DFT results

An N atom (bonded to 3 Ga at 1.90 to 1.92 Å and 1 Hf at 2.61 Å; 0.0 Å from the defect's centre; 0.9 Å into the GaN from the interface at the N face (000-1) of GaN) at an N dangling bond (backed by three Ga) (charge -1; 0.9 Å into the GaN from the interface at the N face (000-1) of GaN) in a stack of HfO2 on GaN(0001) was studied in HSE06 (remark: one small model of the interface), where its intrinsic-atomic-orbital (IAO) charge of N (ground state) equals -0.92 e.